Calculated properties

anisotropic Eliashberg theory in r2SCAN run on PdH (R3m) finished: superconducting transition temperature from anisotropic Eliashberg theory with the r2SCAN functional = 32.5 K; vs expt.: PdH (Fm-3m): superconducting temperature 9.1 K
r2SCAN run on orthorhombic TaLi5S4Br2 (Amm2, #38) finished: mean atomic volume = 21.3 A^3/atom